Computed values

Compound; Functional; Remark; Vacancy-mediated migration barrier of substitutional Pd on Rh sites, as an Pd–vacancy pair [eV]
Pd diffusion in bulk Rh; PBEsol; the same calculation in r2SCAN missed its lab check; 2.00